Simulation summary

1. BaSrRhAs [Amm2]: r2SCAN+rVV10 density of states at the Fermi level 0.094 per eV per atom
2. Ti4Cu3O12 [Im-3]: r²SCAN average atomic basin volume of copper from Bader analysis 8.6 Å³, average atomic basin volume of titanium from Bader analysis 6.9 Å³, average atomic basin volume of oxygen from Bader analysis 11.8 Å³
3. Zn6Ag6Ca [Immm]: r²SCAN R(450 nm) 72 %, R(550 nm) 78 %, R(633 nm) 81 %, R(650 nm) 82 %
4. C4H5CdN3O6 [P21/c]: r2SCAN+rVV10 effective electron mass in the a direction 6.8 mₑ, conduction-band effective mass normal to the (001) plane 32 mₑ, electron effective mass m_e* along the b direction 33 mₑ
5. BiTl2LiBr6 [P21/c]: r2SCAN+rVV10 average atomic basin volume of lithium from Bader analysis 4.0 Å³, average atomic basin volume of thallium from Bader analysis 31.2 Å³, average atomic basin volume of bismuth from Bader analysis 21.5 Å³, average atomic basin volume of bromine from Bader analysis 37.0 Å³
6. Cu2SrBS4 [I-42m]: r²SCAN Sr 4d partial density of states at the Fermi level per eV per Sr atom 0.060, Cu 3d partial density of states at the Fermi level per eV per Cu atom 0.67, B 2p partial density of states at the Fermi level per eV per B atom 0.045, S 3p partial density of states at the Fermi level per eV per S atom 0.49
7. Ru3Ir5 [I-4m2]: r²SCAN density of states at the Fermi level 0.88 per eV per atom
8. C20H10Br2O5 [Cc]: r2SCAN+rVV10 n(Br 4p) per atom summed over filled states 5.0, VBM-referenced center of mass of the occupied Br 4p partial DOS -3.02 eV
9. Ta3HfC2 [P-3m1]: r²SCAN L* 74, CIELAB a* 1, b* 3, C* (CIELAB color) 3
10. ScRb2Si4O10F [I4/m]: r2SCAN shifted to the HSE06 gap photon energy at which the direct absorption coefficient reaches 1 μm⁻¹ 7.35 eV, calculated excess of the optical onset over the energy gap 0.74 eV, photon energy at which the direct absorption coefficient reaches 10 μm⁻¹ 7.65 eV, α at 589 nm (direct transitions only) 0.00 per μm, ideal solar cell efficiency for a 0.5 μm thick absorber with direct absorption only 0.0 %
11. SnZrBr6 [C2/m]: r2SCAN+rVV10 shifted to the HSE06 gap refractive index at 589 nm for light polarized along b 2.20, refractive index at 589 nm at 33° to the c axis 2.50, principal refractive index at 589 nm (50° from a) 2.79
12. Ir5Ti2Si [Pbam]: r²SCAN Im ε_inter at ħω = 3 eV 34, Im ε_inter at ħω = 5 eV 12
13. MnTiB4 [P6/mmm]: r²SCAN d(log moment)/d(log volume) 1.19, bulk modulus B 227 GPa
14. Y6Ge2PTe3 [C2/m]: r2SCAN+rVV10 nearest-neighbour bond length d(Y–Ge) 2.85 angstrom, nearest-neighbour bond length d(Y–P) 2.85 angstrom, nearest-neighbour bond length d(Y–Te) 3.12 angstrom
15. Ac3CmZr4O14 [R-3m]: r²SCAN E above hull 2 meV per atom, cohesive energy per atom 7.24 eV/atom, density 7.72 g/cm^3, net magnetisation 7 μB per formula unit, ΔH_f (incl. SOC) -3.737 eV/atom
16. Ir4CaB4 [P42/n]: r²SCAN density of states at the Fermi energy including spin-orbit interaction 0.48 per eV per atom, cohesive energy per atom with spin-orbit coupling (SOC) 6.36 eV/atom